Computed values

When the (10-10) surface of Ag4CaGa2Zn (R-3m) (5.1 Å film) is calculated with PBEsol, the average nearest-neighbour interatomic distance is 2.678 Å, the height difference between the highest and lowest nuclei in the film is 4.077 Å and the smallest interatomic separation is 2.573 Å. We ran r2SCAN on the (11-20) surface of Ba2CuP2Pd (P-6m2) (4.2 Å film) and found that its average nearest-neighbour interatomic distance is 2.511 Å, its height difference between the highest and lowest nuclei in the film is 2.401 Å and its smallest interatomic separation is 2.175 Å. We ran r2SCAN on the (111) surface of AuCu3-type Ir3U (6.9 Å film) and found that its average nearest-neighbour interatomic distance is 2.760 Å, its height difference between the highest and lowest nuclei in the film is 4.899 Å and its smallest interatomic separation is 2.725 Å. When the (110) surface of AuRbTe3U (Cmcm) (4.2 Å film) is calculated with PBEsol, the average nearest-neighbour interatomic distance is 2.815 Å, the height difference between the highest and lowest nuclei in the film is 2.654 Å and the smallest interatomic separation is 2.625 Å. We ran r2SCAN on the (001) surface of V3B3C (Cmcm) (5.9 Å film) and found that its average nearest-neighbour interatomic distance is 1.893 Å, its height difference between the highest and lowest nuclei in the film is 4.515 Å and its smallest interatomic separation is 1.695 Å. We ran PBEsol on the (010) surface of GdSn2 (Cmcm) (8.1 Å film) and found that its average nearest-neighbour interatomic distance is 3.101 Å, its height difference between the highest and lowest nuclei in the film is 5.735 Å and its smallest interatomic separation is 3.087 Å. When the (110) surface of CsFI (I4/mmm) (9.3 Å film) is calculated with HSE06, the average nearest-neighbour interatomic distance is 2.721 Å, the height difference between the highest and lowest nuclei in the film is 6.729 Å and the smallest interatomic separation is 2.610 Å. We ran r2SCAN on the (11-20) surface of AgIn5Ni2Pd2 (P3m1) (8.8 Å film) and found that its average nearest-neighbour interatomic distance is 2.647 Å, its height difference between the highest and lowest nuclei in the film is 7.000 Å and its smallest interatomic separation is 2.536 Å. We ran PBEsol on the (11-20) surface of Ni7Pd (R-3m) (6.3 Å film) and found that its average nearest-neighbour interatomic distance is 2.373 Å, its height difference between the highest and lowest nuclei in the film is 5.556 Å and its smallest interatomic separation is 2.327 Å. We ran r2SCAN on the (100) surface of Ag5AuZn6 (C2/m) (13.5 Å film) and found that its average nearest-neighbour interatomic distance is 2.705 Å, its height difference between the highest and lowest nuclei in the film is 11.74 Å and its smallest interatomic separation is 2.679 Å. When a (110) film of GeRu2Ti (about 8 Å thick, with Pb for the outermost Ge) is calculated with PBEsol, the average nearest-neighbour interatomic distance is 2.556 Å, the thickness between the outermost atoms is 7.681 Å and the substituent–host nearest-neighbor distance in the film is 2.727 Å. We ran r2SCAN on the (100) surface of In5Ti2 (P4/mbm) (5.0 Å film) and found that its average nearest-neighbour interatomic distance is 2.864 Å, its height difference between the highest and lowest nuclei in the film is 4.496 Å and its smallest interatomic separation is 2.859 Å. When the (11-20) surface of LaSeF (lanthanum fluoride selenide) (P63/mmc) (4.2 Å film) is calculated with r2SCAN, the average nearest-neighbour interatomic distance is 2.542 Å, the height difference between the highest and lowest nuclei in the film is 2.696 Å and the smallest interatomic separation is 2.301 Å. When the (11-20) surface of CdHg3Se2Te2 (R3m) (4.5 Å film) is calculated with r2SCAN, the average nearest-neighbour interatomic distance is 2.655 Å, the height difference between the highest and lowest nuclei in the film is 3.019 Å and the smallest interatomic separation is 2.580 Å. We ran PBEsol on the (100) surface of CaCo2P2 (P4/nmm) (11.5 Å film) and found that its average nearest-neighbour interatomic distance is 2.323 Å, its height difference between the highest and lowest nuclei in the film is 10.01 Å and its smallest interatomic separation is 2.133 Å. We ran PBEsol on a (010) film of AuCaZn2 (about 10 Å thick (on the ordered crystal's own axes), with Li for the outermost Ca) and found that its average nearest-neighbour interatomic distance is 2.633 Å, its thickness between the outermost atoms is 7.568 Å and its substituent–host nearest-neighbor distance in the film is 2.775 Å.